Computed values

We ran r2SCAN on Cu self-diffusion along the Σ13 (510)[001] symmetric tilt grain boundary in fcc Cu (remark: this method missed its lab check) and found that its vacancy formation energy E_v^f (Cu) is 0.30 eV and its Cu self-interstitial formation energy is 0.21 eV.
When Cu self-diffusion along the coincidence interface of Cu(111) with Al-terminated wurtzite AlN(0001) (matched at 13:9 surface cells, rotated by 13.9°, AlN strained by -2.2% and -2.2%) is calculated with PBEsol (remark: the same calculation in r2SCAN missed its lab check; an idealized interface), the vacancy formation energy E_v^f (Cu) is 1.17 eV and the Cu self-interstitial formation energy is 2.35 eV.
When Cu self-diffusion along the coincidence interface of Cu(111) with Si-terminated 3C-SiC(111) (matched at 13:9 surface cells, rotated by 13.9°, SiC strained by -1.4% and -1.4%) is calculated with RPBE (remark: the same calculation in r2SCAN missed its lab check; an idealized interface), the vacancy formation energy E_v^f (Cu) is 0.87 eV and the Cu self-interstitial formation energy is 1.83 eV.
When Cu self-diffusion along the coincidence interface of Cu(111) with Mo(110) (matched at 10:8 surface cells, rotated by 5.3°, Mo strained by 0.3% and -1.7%) is calculated with PBEsol (remark: the same calculation in r2SCAN missed its lab check; an idealized interface), the vacancy formation energy E_v^f (Cu) is 1.08 eV and the Cu self-interstitial formation energy is 2.66 eV.
We ran PBEsol on Cu self-diffusion along the coincidence interface of Cu(111) with bcc Ta(110) (matched at 14:10 surface cells, rotated by 10.2°, Ta strained by 3.1% and -2.7%) (remark: the same calculation in r2SCAN missed its lab check; an idealized interface) and found that its vacancy formation energy E_v^f (Cu) is 0.57 eV and its Cu self-interstitial formation energy is 1.73 eV.
We ran PBEsol on Cu self-diffusion along the coincidence interface of Cu(111) with W(110) (matched at 10:8 surface cells, rotated by 5.3°, W strained by -0.3% and -2.3%) (remark: the same calculation in r2SCAN missed its lab check; an idealized interface) and found that its vacancy formation energy E_v^f (Cu) is 1.04 eV and its Cu self-interstitial formation energy is 2.85 eV.